Calculated properties

Pt3HfS8 (space group P-3m1) (lattice fixed to that of TiPt3S8) was studied in r2SCAN+D3(BJ), where its lowest zone-center optical phonon frequency (negative if imaginary) equals 23.72 cm-1. BiZn2Sr2SbF2 (space group P4mm) was studied in r2SCAN+rVV10+SOC, where its formation energy from the elements equals -1.93 eV atom⁻¹. Within TPSS, Sn2BaO3 (space group C2/c) (remark: doubtful: it includes the strain energy of another functional's geometry) is found to have a formation energy from the elements of -1.92 eV atom⁻¹. Pb5Se4Te (space group R3m) was studied in PET-OMat-S (machine-learned potential) (remark: without LO-TO splitting), where its highest-frequency Γ mode without LO–TO splitting equals 156 cm-1.